Q: What does r2SCAN meta-GGA give for Ti6O (P-31m) (+3.6% uniaxial strain along [0001], other dimensions held) (remark: without LO-TO splitting)?
A: The maximum zone-center phonon frequency (no LO-TO splitting) is 472 cm^-1.

Q: What does HSE06 hybrid DFT give for Cs3K2AgSb2 (R-3m, No. 166) (-4.5% equibiaxial strain in (0001)) (remark: without LO-TO splitting)?
A: The maximum zone-center phonon frequency (no LO-TO splitting) is 169 cm^-1.

Task: estimate the DFT (PBEsol) result for In2Ti2O7 (C2/m, No. 12) (-3% biaxial strain in (001), no Poisson relaxation) (remark: without LO-TO splitting).
Answer: maximum zone-center phonon frequency (no LO-TO splitting) 928 cm^-1

Q: What does PET-OMat-S (machine-learned potential) give for Ba2FeO2F2 (I4/mmm, No. 139) (remark: without LO-TO splitting)?
A: The maximum zone-center phonon frequency (no LO-TO splitting) is 388 cm^-1.

Task: estimate the r2SCAN meta-GGA result for PbBiO2F (P2_1/m, No. 11) (+0.75% strain applied along the [001] axis) (remark: without LO-TO splitting).
Answer: maximum zone-center phonon frequency (no LO-TO splitting) 485 cm^-1

Task: estimate the DFT (PBEsol) result for FrInO2 (I-42d, No. 122) (-2% strain applied along the [100] axis) (remark: without LO-TO splitting).
Answer: maximum zone-center phonon frequency (no LO-TO splitting) 663 cm^-1

Task: estimate the r2SCAN meta-GGA result for MgCd3Hg2Te6 (P3m1, No. 156) (+3.6% strain applied along the [1-100] axis) (remark: without LO-TO splitting).
Answer: maximum zone-center phonon frequency (no LO-TO splitting) 257 cm^-1

Task: estimate the HSE06 hybrid DFT result for Rh2PtIn (P4/mmm) (remark: without LO-TO splitting).
Answer: maximum zone-center phonon frequency (no LO-TO splitting) 224 cm^-1

Task: estimate the DFT (PBEsol) result for Nb2RhNiCu2Al2 (P-4m2, No. 115) (remark: without LO-TO splitting).
Answer: maximum zone-center phonon frequency (no LO-TO splitting) 310 cm^-1

Q: What does r2SCAN meta-GGA give for Fe2Co (P-3m1) (+3% biaxial strain in the (0001) plane, other dimensions held) (remark: without LO-TO splitting)?
A: The maximum zone-center phonon frequency (no LO-TO splitting) is 290 cm^-1.

Q: What does DFT-LDA give for CaTlSeCl (R3m, No. 160) (in the unit cell of CaTlSeBr) (remark: without LO-TO splitting)?
A: The maximum zone-center phonon frequency (no LO-TO splitting) is 226 cm^-1.

Q: What does DFT (PBEsol) give for InHI (Immm, No. 71) (remark: without LO-TO splitting)?
A: The maximum zone-center phonon frequency (no LO-TO splitting) is 4048 cm^-1.